Computed values

HSE06+D3 run on C3H12BN (trimethylamine borane) (#160), at 3 GPa finished: lattice constant a = 8.330 Å, lattice constant c = 5.520 Å, density = 1.095 g/cm³, mean distance to the nearest neighbour = 1.138 Å, mean distance from the B site to its 3 nearest neighbours = 1.210 Å
r2SCAN+D3(BJ) run on Hf3TiSe5Te3 (#156), +0.8% uniaxial strain along [1-100] finished: lattice constant a = 3.787 Å, lattice constant c = 25.58 Å, density = 7.145 g/cm³, mean distance to the nearest neighbour = 2.705 Å, shortest distance from Te to its first shell of neighbours = 2.807 Å, longest distance from Te to its first shell of neighbours = 2.851 Å
PET-OMat-S (machine-learned potential) run on Zr2AuGa3 (R-3m) finished: elastic constant C44 = 61.29 GPa, Poisson's ratio (Hill average) = 0.268, longitudinal speed of sound in a polycrystal = 4.722 km/s, transverse speed of sound in a polycrystal = 2.660 km/s, elastic Debye temperature = 337.2 K
r²SCAN run on RbUO3Cl (#11), +3% uniaxial strain along [100] finished: static dielectric constant = 9.9